DFT results

* AlN(0001) with a 3:4 ratio of adsorbed F to top-layer Al, surface Al atom (bonded to 3 N, and to Cl of the adsorbate; 1.8 Å below the adsorbate-free surface's top heavy atom) beside intact adsorbed SiMe3Cl, coverage 1.00 per nm²: PBEsol ΔSCF on r2SCAN+rVV10 geometries (remark: its lab check passed, but had no case like this; the slab has an unscreened polarization field; the slab's own field lowers the top's lines by roughly 0.55 eV against the substrate's; its calibration, in a metal, may not carry over; at best metastable, as a reacted form is lower; a bond of the surface opens) Al 2p3/2 core-level binding energy (CLBE, from the surface's pre-adsorption vacuum level, aligned to one measured peak) 80.31 eV
* CHCCHCHCO* fragmentation step giving CHCHCCH* + CO* on an Ir(100) slab: harmonic transition-state theory on rev-vdW-DF2 (remark: this method missed its lab check on barriers) log10(k1/s⁻¹), forward step, T = 200 °C 9.8, log10(k1/s⁻¹), forward step, T = 300 °C 10.4, log10(k1/s⁻¹), forward step, T = 400 °C 10.8, log10 of the reverse rate constant in s⁻¹ at 300 °C, per site at unit coverages 1.5